Computed values

Crystal  Space group  Case  Functional  Atomic spin population (Voronoi partitioning) [electrons]
4H-SiC  No. 186  Os substituting for Si, 4H polytype, charge +1, spin 1/2, on the quasi-cubic site of Si, about Cs symmetry, nucleus: Si with 4 C at 1.87 to 1.91 Å, 3.09 Å from the atom with the most spin, mean of 2 alike  DD-PBE0 on HSE06 geometries  0.019
monoclinic HfO₂  -  defect pair of N substituting for O and In substituting for Hf, charge +1, spin 1/2, on the O site with 3 Hf at a mean 2.08 Å, about C1 symmetry, nucleus: Hf with 6 O at 2.05 to 2.24 Å and 1 N at 2.25 Å, 2.25 Å from the atom with the most spin  PBEsol on HSE06 geometries  -0.003